Computed values

ordered Hf₀.₅Zr₀.₅Mo₂ [F-43m], W_{Mo} defect, x_W = 6.25% by DFT-r2SCAN -> density of states within about 0.4 eV of the Fermi level 0.532 states/eV per atom
NbRh [P4/mmm], Mo_{Nb} defect, 1/16 substitution by DFT (LDA) -> density of states within about 0.4 eV of the Fermi level 0.833 states/eV per atom
NaCuAs [P6₃/mmc], V_{As} (q = 0) defect, 24-site supercell by PBE+D3(BJ) (remark: doubtful) -> density of states within about 0.4 eV of the Fermi level 0.542 states/eV per atom
rock-salt NbC [Fm-3m] by PW91 -> density of states within about 0.4 eV of the Fermi level 0.355 states/eV per atom
Si4C3Ge [Amm2], Sn substituting for Ge, 1 in 4 by r2SCAN+D3(BJ)-ATM -> density of states within about 0.4 eV of the Fermi level 0.100 states/eV per atom
ZrN [Immm], Hf_{Zr} defect, 12.5% Hf-doped, under +3% (110) epitaxial strain by DFT-r2SCAN -> density of states within about 0.4 eV of the Fermi level 0.314 states/eV per atom
Pt₃NiAl₄ [R3], V_{Al} (q = 0) defect (next to 6 Al, 2 Ni and 5 Pt), -0.5% biaxial strain in the (0001) plane (cubic {111}), 32-atom supercell by DFT-r2SCAN (remark: doubtful) -> density of states within about 0.4 eV of the Fermi level 0.357 states/eV per atom
LiPt₃CdZn₃ [P-4m2], Au_{Li} defect, 1/4 substitution by r2SCAN+SOC -> density of states within about 0.4 eV of the Fermi level 0.327 states/eV per atom